Simulation summary

Formula  Space group  Case  Method  Result
ordered Sc0.5Al0.5N  P6_3mc  -  HSE06  theoretical minimum direct band gap 4.64 eV; D_calc 3.68 g/cm3; E_hull (compound itself excluded from the hull) 214 meV per atom
atom of thallium dislodged from its site in a GaP lattice held at −1% strain  -  -  VASP (LDA)  TDE 14.8 eV; EFP 6.43 eV; recombination barrier 0.166 eV; pair relaxation volume -3.98 Å3
ErOs3B2  P6/mmm  compare: mixture  LDA against the same mixture  ΔE_LDA vs. competing-phase mixture 15 meV per atom
Pa3As  Pm-3m  -  PBE  magnetic moment per atom 0.00 μB/atom